{"compound": "TaWZr2C4", "space_group": "P2/m", "system": "in the TaWV2C4 lattice", "method": "hybrid DFT (HSE06)", "calculated band gap [eV]": 0.0}
{"compound": "Mo3Co", "space_group": "Pm-3n", "system": "in the Mo3Al lattice", "method": "EAM (force field)", "remark": "without LO-TO splitting", "highest zone-center phonon [cm-1]": 323}
{"compound": "BaSrCa2O2Te2", "space_group": "P3m1", "system": "+3.6% biaxial strain in the (0001) plane", "method": "DFT (LDA)", "mean electronic relative permittivity": 4.620, "long-wavelength refractive index (mean over directions)": 2.150, "birefringence (extraordinary less ordinary index)": -0.021}
{"compound": "HfW2N3", "space_group": "R32", "method": "OFR2", "density of states within about 0.4 eV of the Fermi level [states/eV per atom]": 0.357}
{"compound": "W2IrNi", "space_group": "P4/mmm", "system": "in the W2IrRh lattice", "method": "revTPSS", "calculated band gap [eV]": 0.0}
{"compound": "In2GeSb2Te7", "space_group": "P-3m1", "method": "rVV10", "remark": "without LO-TO splitting", "highest zone-center phonon [cm-1]": 158}
{"compound": "rhombohedral barium metatitanate", "method": "DFT-PBEsol", "lowest optical phonon at the zone centre (negative if imaginary) [cm⁻¹]": 164.0, "mean electronic relative permittivity": 6.008, "long-wavelength refractive index (mean over directions)": 2.451, "lab value": "BaTiO3 (P4mm): electronic permittivity = 5.76 (approximate, square of visible refractive index 2.4); BaTiO3 (cubic): refractive index = 2.42 (single crystal, above 130 C)"}
{"compound": "Sn3Si5GeC3", "space_group": "Cm", "system": "+1.5% (001) biaxial strain", "method": "PET-OMAD-S (machine-learned potential)", "lowest optical phonon at the zone centre (negative if imaginary) [cm⁻¹]": 99.16}